{"formula": "the aqueous equilibrium [Sb(C6H6O7)(OH)(H2O)] ⇌ [Sb(C6H4O7)(H2O)2]⁻ + H⁺", "case": "ligand, in any protonation state: citrate", "xc": "ωB97M-V/SMD//B3LYP-D4 with 12 explicit outer waters", "remark": "this method missed its lab check; the method's mean absolute error on like measurements is 1.6 log units", "−log₁₀ Ka (T = 25 °C)": 5.7, "ΔrG⦵(25 °C) [kJ/mol]": 32.3}
{"formula": "aqueous-phase deprotonation step [Zr(C₂H₃O₂)₂(OH)₂(H₂O)] → [Zr(C₂H₃O₂)₂(OH)₃]⁻ + H⁺", "case": "ligand, in any protonation state: acetate", "xc": "DLPNO-CCSD(T)/CBS//B3LYP-D4 plus ωB97M-V/SMD solvation with no outer waters and a literature proton hydration energy", "remark": "the same calculation in ωB97M-V/SMD missed its lab check; the method's mean absolute error on like measurements is 4.4 log units", "−log₁₀ Ka (T = 25 °C)": 6.7}